Compound & Theory & Remark & Refractive index & Birefringence \\
\hline
CdCl2-type NiI₂ & HSE06+D3 & of the electrons alone, at long wavelengths & 2.43 & 0.272 \\